Calculated properties

Calculations on the Y-Sr pair (Y_Hf–Sr_Hf) in ferroelectric orthorhombic hafnium oxide (charge 0, spin 1/2, about C1 symmetry) with r²SCAN on HSE06 geometries (remark: a lower, rearranged state exists; the electron may be partly the host's own) yield a net spin on all the Hf atoms of -0.04 electrons, a net spin on all the O atoms of 1.04 electrons, a net spin on all the Sr atoms of 0.00 electrons and a net spin on all the Y atoms of 0.00 electrons.
Calculations on polar orthorhombic (Pca21) Hf0.25Zr0.75O2 with Mg on 6.25% of the cation sites and compensating vacancies on 3.12% of the O sites (stress-free, one quasi-random Zr23Hf7Mg2O62 cell, uniform polarization reversal with the polar and spacer layers swapping roles) with r²SCAN (remark: not checked against measurements) yield a switching barrier of 45.3 meV per formula unit, an energy of the reversed state relative to the start, with the dopants left in place of 35.6 meV per formula unit and a spontaneous polarization (half the charge switched along c) of 43.2 μC/cm².
Calculations on cadmium-doped γ-InSe, R3m, with Cd substituting for 2% of the In atoms (3.4×10²⁰ /cm³) (bulk layered crystal, periodic array of neutral dopants, site beside 3 Se and 1 In (in its layer's upper half, along z), at the undoped r2SCAN+rVV10 lattice, site symmetry 3m, no spin-orbit coupling) with r²SCAN on r²SCAN+rVV10 geometries (remark: not checked against measurements; another form is close in energy, and other methods may prefer it) yield a band velocity relative to the undoped band's (corrected for the array's band folding, at the Fermi surface) of 0.98, a spectral weight kept by the unfolded band (at the Fermi surface) of 90 %, a share of the band on Cd (at the Fermi surface) of 2.4 % and a share of the band on the replaced atom before doping (at the Fermi surface) of 0.6 %.
With r²SCAN+rVV10//rev-vdW-DF2, we obtain for the reaction Rh(Cp)* → Rh(cyclo[CCHCHCHCH])* + H* on Rh(100) (remark: the same calculation in rev-vdW-DF2 missed its lab check) an activation barrier from the adsorbed reactant of 0.69 eV.
With r²SCAN, we obtain for a Ga atom (bonded to 4 O; 1.85 Å from the defect) at an O vacancy (charge +2; the missing O was bonded to 2 Ga and 1 Zn; nearest metals Ga at 1.9 Å, Ga at 2.0 Å, Zn at 2.0 Å, Zn at 3.2 Å and Ga at 3.3 Å) in a-GaZnO (Ga:Zn = 2:1) (remark: such values missed their lab check; a learned potential made the glass; includes a lasting rearrangement of the glass) a quadrupole coupling C_Q of ⁷¹Ga of -15.1 MHz and a field-gradient asymmetry η of 0.68.
Calculations on the Ge–vacancy pair (V_C–Ge_C) in carbon (Fd-3m, no. 227) (charge 0, spin 1, about D3d symmetry, nucleus: Ge with 6 C at 2.02 to 2.03 Å, part of the defect, 2.02 Å from the atom with the most spin) with DD-PBE0 on HSE06 geometries yield a quadrupole coupling eQVzz/h of ⁷³Ge of -14.3 MHz and a net spin on the atom (in its Voronoi cell) of -0.009 electrons.
Calculations on the vacancy-B pair (V_C–B_C) in 3C-silicon carbide (F-43m, no. 216) (3C polytype, charge 0, spin 1/2, about Cs symmetry, nucleus: Si with 2 C at 1.86 to 1.87 Å and 1 B at 1.92 Å, 3.0 Å from the atom with the most spin) with DD-PBE0 on HSE06 geometries yield a net spin on the atom (in its Voronoi cell) of 0.131 electrons.
Calculations on an O atom (bonded to 1 In and 2 Ga; 2.26 Å from the defect) at interstitial H (charge -1; as a hydroxyl; nearest metals Ga at 2.6 Å, Ga at 2.7 Å, Ga at 2.8 Å, Ga at 2.9 Å and Ga at 3.0 Å) in a-InGaO (In:Ga = 1:5) with r²SCAN (remark: not checked against measurements; a learned potential made the glass; metals trap two of the electrons, and in HSE06 such forms are almost never as stable as charge +1; includes a lasting rearrangement of the glass; without the cell's charged background, about 0.2 eV higher per unit of positive charge; with the core hole its sign may differ) yield an initial-state O 1s binding-energy shift (relative to its element's mean in the defect-free film) of 0.21 eV and an initial-state O 1s binding-energy shift (relative to the same atom without the defect) of 0.05 eV.